Simulation summary

formula, symmetry, case, functional, remark, result, measured
TlInPbBr2I2, "Cm, no. 8", -, HSE06, -, computed Eg 2.54 eV, -
Cu2CdTiSTe3, "Cm, no. 8", -, PBEsol, -, lowest Γ-point phonon frequency excluding acoustic modes (imaginary reported as negative) 42.30 cm^-1, -
Li2ZnGeTe4, "I-4, no. 82", -, SCAN+rVV10, -, electron effective mass m* 0.57 m_e, -
Cr6Al2GaC3, "C2/m, no. 12", -, MS-PBEl, -, net magnetic moment μ 0.41 μB/atom, -
TiNb5, Cmmm, at 5 GPa, SevenNet-l3i5 (machine-learned potential), without LO-TO splitting, highest optical phonon frequency at Γ 205 cm^-1, -
NaKSeO4, "I-4, no. 82", -, HSE06, -, "volumetric mass density 2.341 g/cm3; mean distance to the closest neighbouring atom 1.890 angstrom; a 5.918 angstrom; cell parameter along the c axis 8.308 angstrom; ⟨dNN⟩ (K site, 4-fold coordination) 2.719 angstrom", -
cubic aluminium phosphide, -, -, r2SCAN, -, average κL at 300 K 109.2 W/(m·K); Tr(κL)/3 at 300 K with zero isotopic mass variance 109.2 W/(m·K), "thermal conductivity = 90 W/(m K) (zincblende, 298 K)"
Zr4ZnC2Sb, P-6m2, -, MACE-MPA-0 (machine-learned potential), -, compression modulus 119 GPa, -